Q: What does r2SCAN+D3(BJ) give for SnF2Br2 [Cmmm] (+2.4% biaxial strain in the (010) plane) (remark: without LO-TO splitting)?
A: The top optical phonon is 339 cm⁻¹.

Q: What does PBEsol give for Cs2AgYBr6 [P4/mmm] (P4/mmm order with 67% unlike pairs)?
A: The density is 4.546 g/cm³ and the mean distance to the nearest neighbour is 2.977 Å.

Q: What does r2SCAN give for MgCdTe2 [R3m]?
A: The computed band gap is 1.8 eV.

Task: estimate the PBE result for SrCaNb2O6 [P4/mmm, no. 123] (remark: doubtful).
Answer: density of states within about 0.2 eV of the Fermi level 0.240 states/eV per atom